Within PBEsol, cubic CaTiO3 (Pm-3m) (remark: without LO-TO splitting) is found to have a highest-frequency Γ mode without LO–TO splitting of 588 cm-1. Within PET-MAD-S 1.6 (machine-learned potential), MoSTe (F-43m) is found to have a modulus of rigidity (Hill average) of 11.86 GPa, a Hill-averaged Young's modulus of 33.05 GPa, a C11 of 59.55 GPa, a C12 of 47.64 GPa, a C44 of 18.76 GPa and a ν (Hill average) of 0.393. Within MEAM (force field), Fe4Co3Ni (Cmmm) is found to have a modulus of rigidity (Hill average) of 70.24 GPa, a Hill-averaged Young's modulus of 189.3 GPa, a ν (Hill average) of 0.348, a vL (polycrystal) of 6.056 km s⁻¹, a vt (polycrystal) of 2.925 km s⁻¹ and a Debye temperature from elastic constants of 432.4 K. Within PBE, CdHgZn2Te4 (Cm) (+3% uniaxial strain along [010]) is found to have a computed Eg^dir of 0.259 eV. Mo3ReS8 (Pmm2) (-4.5% biaxial strain in the (010) plane) was studied in PBE+D3(BJ), where its mean atomic volume equals 15.9 Å³ per atom. Within MACE-MPA-0 (machine-learned potential), SrPbTiSnO6 (Pmmm) is found to have a mean atomic volume of 13.1 Å³ per atom. spinel ZnIn2O4 (Fd-3m) was studied in PBEsol, where its lowest zone-center optical phonon frequency (negative if imaginary) equals 75.94 cm-1 and its signed birefringence (nε − nω) equals 0.000. Within GFN1-xTB (tight binding), ordered Sn0.25Si0.75 (Fmm2) (+1.8% shear strain between [100] and [001]) is found to have a lowest zone-center optical phonon frequency (negative if imaginary) of 75.06 cm-1.